{"compound": "CdHSbSr", "space_group": "P4/nmm", "method": "r²SCAN, quasi-harmonic to first order", "α_V/3 at room temperature (r2SCAN) [ppm/°C]": 18.8, "mode-averaged Grüneisen parameter at room temperature calculated with the r²SCAN functional": 1.33, "r2SCAN thermal pressure coefficient at room temperature [MPa/K]": 1.94}
{"compound": "BrSb2SiY4", "space_group": "Pmmm", "method": "r2SCAN", "formation energy from the elements [eV/atom]": -1.3}
{"compound": "Cu2SiTe4Zn", "space_group": "I-4", "system": "temperature: 600, doping: 20", "method": "a relaxation time of 10 fs in r²SCAN", "(S²σ)_max for electron doping (CRTA, τ = 10 fs, T = 600 K) [μW/(cm K²)]": 15.4, "p-type power factor maximised over carrier concentration at 600 K for a 10 fs scattering time [μW/(cm K²)]": 43.7}
{"compound": "LiRhS2", "space_group": "P-3m1", "method": "r2SCAN", "lattice thermal conductivity anisotropy ratio κ_max/κ_min at room temperature (BTE, r2SCAN)": 8.11, "smallest eigenvalue of the κ_L tensor at room temperature (r2SCAN-BTE) [W/(m K)]": 1.81, "⟨Γ/ω⟩ (phonon BTE, r2SCAN, 300 K) [%]": 2.3, "largest principal value of the r2SCAN BTE lattice thermal conductivity tensor at room temperature [W/(m K)]": 14.65, "MFP below which phonons contribute 50% of κ_lat at room temperature (r²SCAN, BTE) [nm]": 27.0, "κ_L (avg., isotopically pure, 300 K, r2SCAN-BTE) [W/(m K)]": 10.48}
{"compound": "Ca2S3Th", "space_group": "P-3m1", "method": "PBEsol", "formation energy from the elements [eV/atom]": -2.1}
{"compound": "AuCaK2Li", "space_group": "P4/nmm", "method": "r2SCAN", "TD-DFT reflectivity R at λ = 58.4 nm [%]": 0.60, "TD-DFT reflectivity R at λ = 30.4 nm [%]": 0.41, "1/α at 58.4 nm (TDDFT) [nm]": 33.7, "1/α at 30.4 nm (TDDFT) [nm]": 33.5}
{"compound": "CaPd3", "space_group": "Pm-3m", "method": "linear response in PBEsol", "electron-phonon coupling strength": 0.23}
{"compound": "Au2NaSb2Sr", "space_group": "P-3m1", "method": "r²SCAN+rVV10", "mass per unit volume [g/cc]": 7.77, "signed distance to the hull of all other phases (positive above) [meV atom⁻¹]": 43, "cohesive energy (E_coh) [eV/atom]": 3.37, "DOS at the Fermi level [per eV per atom]": 0.61}
{"compound": "CaIn", "space_group": "Pm-3m", "method": "r2SCAN", "spectral width of the hyperbolic region [eV]": 0.00, "lowest principal plasma energy [eV]": 6.38}
{"compound": "SeTaW", "space_group": "P4/nmm", "method": "r2SCAN", "formation energy from the elements [eV/atom]": -0.3}
{"compound": "B4Rh2ScY", "space_group": "Pmn21", "method": "PBE", "atomic volume [A^3/atom]": 12}
{"compound": "CaThGa4", "space_group": "P6/mmm", "method": "PBEsol", "calculated E_g [eV]": 0.0}
{"compound": "GaPd2Sc", "space_group": "Fm-3m", "method": "r²SCAN+rVV10", "formation energy from the elements [eV/atom]": -0.9}
{"compound": "Ba2H6Os", "space_group": "Fm-3m", "method": "r²SCAN+D3", "net magnetic moment μ [μB per atom]": 0.0}
{"compound": "BaLi6", "space_group": "P4/mmm", "method": "r2SCAN", "atomic volume [A^3/atom]": 28}
{"compound": "HgBeF4", "space_group": "I41/a", "method": "r2SCAN", "G [GPa]": 28, "elastic modulus (E) [GPa]": 78}
{"compound": "BeLiPt2", "space_group": "P-6m2", "method": "a learned potential, on a structure that the potential relaxed and DFT didn't", "volume of the MLFF-optimized structure without DFT optimization [A^3/atom]": 12.72, "MLIP formation energy (MLIP-relaxed structure, no DFT relaxation) [eV/atom]": -0.526, "MLIP energy above competing phases (MLIP-relaxed structure, no DFT relaxation) [meV atom⁻¹]": 152}
{"compound": "BrCl3Cs2Ge", "space_group": "Aem2", "method": "r²SCAN+rVV10", "frequency of the lowest-lying optic mode at the zone centre [cm^-1]": 28, "highest Γ-point phonon frequency including LO–TO splitting [cm^-1]": 261}
{"compound": "TaVO5", "space_group": "Cc", "method": "G0W0 with spin-orbit coupling", "calculated E_g [eV]": 4.1}
{"compound": "TeSeO4", "space_group": "P21", "method": "r²SCAN+rVV10", "calculated E_g [eV]": 3.3}
{"compound": "Au2BiY2", "space_group": "P42/mnm", "method": "a learned potential, Reuss's bound at 300 K, on a structure that the potential relaxed and DFT didn't", "Reuss-averaged bulk modulus B_R at room temperature (ML potential) [GPa]": 81.7}
{"compound": "LiSrBi2Br", "space_group": "I4/mmm", "method": "r²SCAN+rVV10, for the best-conducting or the mean polarisation", "energy ħω_pl of the lowest plasma resonance (highest-conductivity or mean polarisation) [eV]": 11.72}
{"compound": "Dy2OS2", "space_group": "P21/c", "method": "Boltzmann equation in r²SCAN", "r2SCAN BTE coherent share of κ_lat at room temperature [%]": 6, "average κ_L (r2SCAN, 300 K) [W/(m K)]": 3.74, "lattice thermal conductivity anisotropy ratio κ_max/κ_min at room temperature (BTE, r2SCAN)": 1.36, "smallest eigenvalue of the κ_L tensor at room temperature (r2SCAN-BTE) [W/(m K)]": 3.16, "mean relative phonon linewidth at room temperature (r2SCAN) [%]": 1.5}
{"compound": "LuSb2Y", "space_group": "R-3m", "method": "r²SCAN+rVV10", "net magnetic moment μ [μB per atom]": 0.0}